| Crystal | Symmetry | Case | Functional | Remark | Energy difference ΔE with respect to the P-3m1 phase [meV atom⁻¹] |
|---|---|---|---|---|---|
| Na2NiO2 | Cmc21 | - | DFT-PBEsol | - | -309.5 |
| ScAlN2 | Pna21, No. 33 | - | DFT-PBE | doubtful | -18.55 |
| SnSi2 | I4/mmm | - | DFT-r2SCAN | doubtful: it includes the strain energy of another functional's geometry | 355.9 |
| gamma-CuI | - | - | rSCAN | doubtful: it includes the strain energy of another functional's geometry | 0.70 |
| Na2VF6 | C2/m | - | BLYP | doubtful: it includes the strain energy of another functional's geometry | -31.32 |
| BiTe | R-3m | - | GFN1-xTB (tight binding) | doubtful: it relaxed to a cell whose proportions differ from the given one's by over 8% | 158.4 |
| LiMg2 | P63/mmc | - | DFT (LDA) | - | -22.46 |
| MgHg2N2 | I4/mcm, No. 140 | - | RPBE | doubtful: it includes the strain energy of another functional's geometry | 607.2 |
| ScSe | F-43m, No. 216 | - | DFT (LDA) | doubtful: it includes the strain energy of another functional's geometry | 269.2 |
| Cd2SeTe | P-4m2 | - | DFT-PBEsol | - | -105.0 |
| La2O3 | P6/mmm, No. 191 | started as P321 | rSCAN | doubtful: it includes the strain energy of another functional's geometry | 262.9 |
| alpha-NiS | P63/mmc, No. 194 | started as P63mc | DFT-PBEsol | doubtful: it includes the strain energy of another functional's geometry | 0.03 |